Simulation summary

HSE predicts that the Ca-Pt-Zn compound CaPtZn₃ (space group #63) has a computed bandgap energy of 0.00 eV.